## gadolinium tantalate [P2/c, #13], tungsten replacing gadolinium, substituted fraction x = 1/4
PBEsol results
lattice parameter a: 5.038 Å
unit cell dimension b: 5.682 Å
lattice parameter c: 5.263 Å
average distance from the dopant site to its 8 nearest neighbors: 2.387 Å
volumetric strain based on volume per atom: 0.765 %

## Mg2NiBr6 [C2/m, #12], two-dimensional (2D) nanosheet, 2 layers thick
HSE06+D3 results
calculated Eg: 3.6 eV

## Mg2AgInS4 [I-42m, #121], bismuth replacing magnesium, substituted fraction x = 1/10
HSE06 results
remark: doubtful: the moment doesn't fit the electron count, so bands are partly filled on this k-mesh
calculated largest energy gap near the Fermi level: 2.507 eV
calculated electronic gap between occupied and empty levels: 0.000 eV
M_tot per cell: 0.750 μB
maximum spin magnetic moment on a single atom: 0.196 μB

## MnPd6Bi [P4/mmm, #123]
r²SCAN+rVV10 results
density of states N(E) averaged over approximately EF ± 0.4 eV: 0.595 states/eV per atom
near-EF spin polarization: -1.79 %
maximum spin magnetic moment on a single atom: 4.324 μB

## Ag3Pd5 [Imm2, #44]
PBEsol results
density of states N(E) averaged over approximately EF ± 0.4 eV: 0.950 states/eV per atom
enthalpy of mixing ΔH_mix with respect to pure P63/mmc silver and P63/mmc palladium: -30.45 meV/atom

## BeB2C2 [Pmmn, #59], neutral beryllium-on-boron antisite (site 3 of 3), 40-atom cell, μi = μi(pure element)
r²SCAN+rVV10 results
formation enthalpy: 2.8 eV

## alpha-NiMoO4 [C2/m], Pt substituting for Ni (site 2 of 2), 1 in 4
OFR2 results
M_tot per cell: 6 μB
maximum spin magnetic moment on a single atom: 1.573 μB

## IrPtNi4Al6 [P1, #1], germanium replacing aluminum (site 4 of 6), substituted fraction x = 1/18
LDA results
remark: doubtful: it includes the strain energy of another functional's geometry
substitution energy E_sub: 1.6 eV

## Mn5FeCo4 [P4/mmm]
PBEsol results
density of states N(E) averaged over approximately EF ± 0.2 eV: 0.939 states/eV per atom
near-EF spin polarization: 80.72 %
modulus of rigidity (Hill average): 112.0 GPa
VRH Young's modulus: 288.7 GPa
elastic stiffness coefficient c11: 322.0 GPa
elastic stiffness coefficient c12: 181.3 GPa

## Fr2PtH2 [I4/mmm], (100) surface, 8.8 Å film
r²SCAN+SOC results
valence band maximum below the vacuum level: 1.7 eV

## Mg3Hf2ZrNi3 [Amm2, #38]
SevenNet-0 (machine-learned potential) results
V/N: 17 Å³/atom

## Ti9ZnIn2 [P4/mmm, #123], neutral titanium vacancy (site 4 of 4), supercell of 24 atoms
r2SCAN results
density of states N(E) averaged over approximately EF ± 0.4 eV: 1.247 states/eV per atom

## Ru3RhAl4 [I4/mmm, #139], (100) face, 4.2 Å thin film
r2SCAN results
average nearest-neighbor distance: 2.530 Å
slab thickness between the outermost nuclei: 2.115 Å
minimum interatomic distance: 2.529 Å

## La2ScRh4P3 [P-4m2, #115], antimony replacing phosphorus (8-fold site), substituted fraction x = 1/12
HSEsol results
density of states N(E) averaged over approximately EF ± 0.4 eV: 0.386 states/eV per atom

## In5Sn [R32, #155], neutral indium vacancy (next to 10 In and 2 Sn), 24-atom simulation cell, Sn-rich chemical potentials
HSE06 results
remark: doubtful: it includes the strain energy of another functional's geometry
formation enthalpy: 0.3 eV

## NaC4N3 [P-1], B substituting for C (site 2 of 4), 6.25% B
DD-r²SCANH results
calculated largest energy gap near the Fermi level: 3.633 eV
calculated electronic gap between occupied and empty levels: 3.409 eV
M_tot per cell: 1 μB
maximum spin magnetic moment on a single atom: 0.434 μB